First-principles data

Task: estimate the LAK on r2SCAN geometries result for an In atom (bonded to 6 O; 3.43 Å from the defect) at interstitial H (charge -1; as H on metal; nearest metals Ga at 1.8 Å, In at 1.8 Å, Zn at 2.9 Å, In at 3.0 Å and In at 3.3 Å) in amorphous In-Ga-Zn-O (In:Ga:Zn = 3:1:2) (remark: such values missed their lab check, which had only other elements; a learned potential made the glass; usually not the lowest form at this charge).
Answer: ¹¹⁵In nuclear quadrupole coupling constant (C_Q) -126 MHz

Q: What does DFT (r2SCAN) give for N solute at the Σ3 (112)[1-10] STGB in fcc Ir (one solute atom per 0.72 nm²) (remark: not checked against measurements)?
A: The E_seg^FS of an interstitial solute from bulk Ir, solute kept at its as-cleaved position (negative = bound) is -2.65 eV.

Q: What does RPBE//rev-vdW-DF2 give for splitting of chemisorbed HCN into adsorbed CN and a hydrogen adatom on Al-terminated RuAl(100) (remark: not checked against measurements)?
A: The energy change of the surface reaction, each species adsorbed on its own is -0.35 eV.

Q: What does DFT (r2SCAN) give for an O atom (bonded to 2 Ga and 1 Zn; 2.59 Å from the defect) at an O vacancy holding one H (charge +1; as H on metal; the missing O was bonded to 1 In and 3 Ga; nearest metals Ga at 1.6 Å, Ga at 2.3 Å, In at 2.4 Å, Ga at 2.5 Å and Ga at 3.1 Å) in amorphous In-Ga-Zn-O (In:Ga:Zn = 1:3:2) (remark: not checked against measurements; a learned potential made the glass; without the cell's charged background, about 0.2 eV higher per unit of positive charge; with the core hole its sign may differ)?
A: The O 1s BE shift (initial state only) vs. mean O BE of the defect-free film is 0.09 eV and the O 1s binding energy shift without final-state effects, relative to the same atom in the absence of the defect is 0.20 eV.

Q: What does hybrid DFT (HSE06) give for amorphous In-Sn-Zn-O (In:Sn:Zn = 4:1:1) (remark: a learned potential made the glass; not checked against measurements)?
A: The In-projected weight of the lowest unoccupied molecular orbital (LUMO) is 35 %, the Sn-projected weight of the lowest unoccupied molecular orbital (LUMO) is 7 %, the Zn-projected weight of the lowest unoccupied molecular orbital (LUMO) is 6 % and the O-projected weight of the lowest unoccupied molecular orbital (LUMO) is 52 %.

Task: estimate the RPBE//r2SCAN+rVV10 result for the reaction Cl* + H* → HCl(g) (recombinative desorption) at neighbouring atoms of two dimers in one row (Ge-Cl and Ge-H) on otherwise H-covered Si(001)-2×1, with its top three layers of Ge (2.36 nm² cell) (remark: not checked against measurements).
Answer: ΔE_rxn (separated products) 1.63 eV, energy change of reaction up to the adsorbed products 1.44 eV and desorption energy of the gas-phase product 0.20 eV

Task: estimate the r2SCAN+rVV10 result for one Ca atom on free-standing monolayer h-BN with a 21.8° tilt boundary of pentagons and heptagons, with N-N bonds (remark: not checked against measurements).
Answer: penetration barrier from above, relative to the landing site 3.27 eV and penetration barrier from below, relative to the landing site 4.16 eV

Q: What does rev-vdW-DF2 give for CCN/γ-TiAl(110) (Al-terminated)?
A: The sum of net atomic Bader charges over the adsorbate is -3.80 e, the work function shift on adsorption at 1 adsorbate per 1.37 nm² is -0.06 eV and the upper end of the adsorbate's harmonic vibrational spectrum is 1148 cm⁻¹.

Task: estimate the PBEsol + Landauer transport result for the CsCl-type RuSi(110)/6.7 F atoms per nm²/CsCl-type RuSi(110) junction (listed from the bottom up, close-packed rows parallel) (remark: the same calculation in r2SCAN missed its lab check on sharp joins of pure metals; an idealized interface; a lower structure may exist).
Answer: resistance-area product 6.15 fΩ m², mean electron reflection probability 73.7 % and Landauer conductance per unit area 0.1197 ×10¹⁵ S/m²

Q: What does RPBE + a wind-force scattering model give for the vacancy-mediated Al self-diffusion jump in Al3Ni [Pnma, #62] (2.83 Å jump with fractional vector 0, -0.39, 0, from the 8d Al site to an equivalent one) (remark: the same calculation in r2SCAN missed its lab check; its sign is often wrong in transition metals)?
A: The electron-wind parameter K = ρZ_wind for I ∥ jump vector, counted negative when the wind drives the atom along the electron flow is -35 uOhm cm.

Q: What does r2SCAN+rVV10 give for dichlorobis(cyclopentadienyl)hafnium adsorbed on AlN(0001) surface terminated by NH2 on three quarters of the top Al and by NH3 on the remaining quarter (1.00 nm² cell) (remark: the polar slab has an unscreened field)?
A: The shortest distance from the molecule's H to the surface's N is 2.51 Å and the sum of the Bader net atomic charges over the adsorbed molecule is -0.02 e.

Task: estimate the DFT (r2SCAN) result for Ru on Al's site in zinc-blende AlAs [F-43m].
Answer: QTAIM charge of the Ru atom with the defect in the +1 charge state 0.18 e and QTAIM charge of the Ru atom with the defect in the 0 charge state 0.16 e

Task: estimate the ωB97M-V//ωB97X-D3(BJ) result for the gas-phase dissociative electron attachment e⁻ + SeO2Cl → SeO2⁻ + Cl (remark: not checked against measurements).
Answer: 0 K thermochemical limit for the reaction -1.34 eV

Q: What does DFT (LDA) give for gadolinium-doped wurtzite Al0.75Sc0.25N (4.17% of cation sites) (stress-free, one quasi-random Al34Sc12Gd2N48 cell, single domain) (remark: not checked against measurements)?
A: The elastic tensor component C11 is 308 GPa, the elastic tensor component C12 is 152 GPa, the elastic tensor component C13 is 134 GPa, the elastic tensor component C33 is 226 GPa and the elastic tensor component C44 is 96 GPa.

Task: estimate the ωB97M-V//ωB97X-D3(BJ) result for gaseous GaMe2(PH3) (name: dimethyl(phosphine)gallium).
Answer: Ga 4p component of the MO emptied upon vertical ionization 45 %, Ga 4s component of the MO emptied upon vertical ionization 18 %, H 1s component of the MO emptied upon vertical ionization 11 %, C 2p component of the MO emptied upon vertical ionization 10 %, residual weight of the vertically ionized orbital after projecting out the occupied free-atom shells 9 % and root-mean-square radius of the orbital emptied on vertical ionisation 2.0 Å

Task: estimate the DFT-PBEsol result for the polar Pca2₁ phase of ZrO2 with 18.8 cat.% Sc and compensating vacancies on 4.69% of O sites (stress-free, one quasi-random Zr26Sc6O61 cell, single domain, axis 1 the long one and 3 along the polarization as counted from fluorite) (remark: not checked against measurements; a more distorted form of the stress-free polar phase is lower).
Answer: elastic tensor component C11 297 GPa, elastic tensor component C22 366 GPa, elastic tensor component C33 379 GPa, elastic tensor component C23 126 GPa, elastic tensor component C13 103 GPa and elastic tensor component C12 137 GPa